Calculated properties

## Zn-substituted TaSi2(10-12) (Si-terminated, one Si → Zn, site depth 0.4 Å)
r²SCAN+rVV10 on rescaled rev-vdW-DF2 geometries results
remark: the same calculation in rev-vdW-DF2 missed its lab check on pure metals
E_sub (Zn replacing Si, solid Zn and Si as references): 0.77 eV
energy of segregation from the corresponding site 4.2 Å deep to this site (negative if favorable): -0.26 eV

## single Hf impurity on a lattice site in the uppermost plane of the stepped (211) surface of Ir
RPBE on rescaled rev-vdW-DF2 geometries results
remark: the same calculation in rev-vdW-DF2 missed its lab check on pure metals
E_sub (Hf replacing Ir, solid Hf and Ir as references): -2.67 eV
energy of segregation from the corresponding site 4.6 Å deep to this site (negative if favorable): -0.53 eV

## molybdenum replacing one host atom in the outermost plane of the niobium (110) surface
r²SCAN+rVV10 on rescaled rev-vdW-DF2 geometries results
remark: the same calculation in rev-vdW-DF2 missed its lab check on pure metals
E_sub (Mo replacing Nb, solid Mo and Nb as references): 0.14 eV
energy of segregation from the corresponding site 4.6 Å deep to this site (negative if favorable): 0.42 eV

## substitutional chlorine impurity on a host site 0.8 Å below the stepped (10-15) face of ruthenium, Cl relaxes off the site
BEEF-vdW on rescaled rev-vdW-DF2 geometries results
remark: the same calculation in rev-vdW-DF2 missed its lab check on pure metals; metastable, as the impurity lies lower away from the site
incorporation energy of Cl in place of Ru (Cl supplied by gaseous HCl minus ½ H2, displaced atom going to crystalline Ru): 0.16 eV
energy of segregation from the corresponding site 3.9 Å deep to this site (negative if favorable): -4.24 eV

## Ge in place of one Si atom 1.9 Å below the Co/Si-terminated CoSi2(110) surface
BEEF-vdW on rescaled rev-vdW-DF2 geometries results
remark: the same calculation in rev-vdW-DF2 missed its lab check on pure metals
E_sub (Ge replacing Si, solid Ge and Si as references): 0.73 eV
energy of segregation from the corresponding site 3.8 Å deep to this site (negative if favorable): -0.01 eV

## W-substituted Mo3Si(110) (Si-terminated, one Si → W, site depth 3.2 Å)
rev-vdW-DF2 results
remark: this method missed its lab check on pure metals
E_sub (W replacing Si, solid W and Si as references): 2.06 eV

## Rh substituted at the Ni position in non-crystalline Ni55W45, mean over sites
r²SCAN results
remark: not checked against measurements; a learned potential made the glass
energy of substitution with Rh and Ni chemical potentials taken from the bulk elements: -0.08 eV

## single F-for-Sc substitution 4.9 Å under the mixed Al–Sc termination of Al3Sc(111), F relaxes off the site
RPBE on rescaled rev-vdW-DF2 geometries results
remark: the same calculation in rev-vdW-DF2 missed its lab check on pure metals
incorporation energy of F in place of Sc (F supplied by gaseous HF minus ½ H2, displaced atom going to crystalline Sc): 2.57 eV